Q: What does PBEsol on r2SCAN+rVV10 geometries give for a capacitor at V = 0 (film: wurtzite Al0.67Sc0.33N (0001), both electrodes: TiN (111) with Ti termination) (8 cation planes thick, ordered alloy with zigzag chains of the rarer cation, rock-salt TiN strained to fit the film, abrupt single-domain model, polarized from bottom to top, with one N moved from the film's outermost layer into the electrode at the bottom interface, one per 55 Å², neutral cell) (remark: not checked against measurements; the electrode is strained by up to 5.6%)?
A: The total-energy change for uptake of that nitrogen atom by the electrode is 8.17 eV.